Calculated properties

PtSiGe in P42/mmc by r2SCAN (remark: doubtful) => relative energy E_rel (reference: P4/nmm ordering) 44.40 meV/atom